First-principles data

interstitial H near the interface of SiO2 on Si0.5Ge0.5(001) strained to Si (0.9 Å into the amorphous SiO2 from interface 2, bonded to 1 O at charge +1, bonded to 1 Si at charge -1) was studied in TASK (remark: one site in one model; shallow levels aren't counted; its rebonding leaves an atom further out short of a bond), where its thermodynamically stable charge state for EF at the Si0.5Ge0.5 valence band maximum equals 0.00 e and its most stable defect charge when the Fermi energy is at the bottom of the Si0.5Ge0.5 conduction band equals -1 e. Within HSE06, nickel replacing boron in cubic BN (charge -1, spin 1, about Cs symmetry, nucleus: B with 4 N at 1.51 to 1.59 Å, 2.59 Å from the atom with the most spin, mean of 2 alike) (remark: in a test radical the isotropic part was over 25% off the all-electron value) is found to have an a_iso(¹¹B) of -1.73 MHz and a dipolar hyperfine coupling T of ¹¹B (A∥ = a_iso + 2T) of 1.17 MHz. HF* + O* → OH* + F* on Rh(100) was studied in optB88-vdW//rev-vdW-DF2 (remark: the same calculation in rev-vdW-DF2 missed its lab check; a lower minimum lies just before the saddle; the saddle is mainly another motion than the bond's breaking; the top lies below the separated reactants or products), where its activation barrier from reactants adsorbed at infinite separation equals -0.06 eV. Within r2SCAN on HSE06 geometries, fluorine replacing oxygen next to hydrogen at an interstitial site in theta-Al2O3 (charge -1, spin 1/2, on the O site with 3 Al at a mean 1.83 Å, about C1 symmetry, nucleus: Al with 6 O at 1.79 to 2.03 Å, 3.24 Å from the atom with the most spin) (remark: this charge is never the stable one; the isotropic part lacks core polarization) is found to have a ²⁷Al isotropic hyperfine coupling constant of 75.3 MHz and a b(²⁷Al) = (A∥ − A_iso)/2 of 2.62 MHz.